DFT results

La2PtSb2 (P63/mmc) was studied in DFT-r2SCAN, where its E_f equals -1.42 eV atom⁻¹.
Within r2SCAN+rVV10, SbInPAs (R3m) (remark: doubtful: the cells may differ in a second way, such as a distortion that only some of them made, so their differences needn't come from the stated change) is found to have an E_f of 0.09 eV atom⁻¹.